We ran PBEsol on tetragonal Ti₂Co in I4/mmm, tetragonal ([110] axis strained uniaxially by +1.2%) (remark: doubtful) and found that its total magnetic moment per atom is 0.07 μB per atom.
When tetragonal NpGa₃ in P4/mmm, tetragonal (uniaxial ε_[110] = +2.25%, ε⊥ = 0) is calculated with PBEsol+SOC (remark: not the ground state), the total magnetic moment per atom is 0.00 μB per atom.
We ran v2-sregTM on tetragonal TaMn₃Pd₁₂ in P4/mmm, tetragonal and found that its total magnetic moment per atom is 0.86 μB per atom.
When tetragonal CuFeBi in P4/nmm, tetragonal ([001] axis strained uniaxially by +1.6%) is calculated with HISS, the total magnetic moment per atom is 0.91 μB per atom.
When cubic TiMnIrRu in P4̄3m, cubic is calculated with r2SCAN, the total magnetic moment per atom is 1.05 μB per atom.
We ran r²SCAN+rVV10 on tetragonal C₄H₁₂Cl₂CoN₂₀ in P4nc, tetragonal and found that its total magnetic moment per atom is 0.03 μB per atom.
Measurements on unstrained Fe (bcc, Im-3m) find a saturation moment per atom of 2.2 μB (0 K). We ran LDA on bcc Fe in Im3̄m, cubic ([111] axis strained uniaxially by -0.8%) and found that its total magnetic moment per atom is 2.01 μB per atom.
When orthorhombic BaCaMnO₄ in Fmm2, orthorhombic is calculated with r2SCAN, the total magnetic moment per atom is 0.00 μB per atom.
When tetragonal CoNi₄ in I4/mmm, tetragonal is calculated with TASK, the total magnetic moment per atom is 0.95 μB per atom.
We ran PBEsol on tetragonal La₂ErAg in I4/mmm, tetragonal and found that its total magnetic moment per atom is 0.59 μB per atom.
We ran r²SCAN+rVV10 on RuI3 in C2/m and found that its total magnetic moment per atom is 0.25 μB per atom.
We ran WC on Zr2Ti2CrN5 in Cm (spins parallel) and found that its total magnetic moment per atom is 0.21 μB per atom.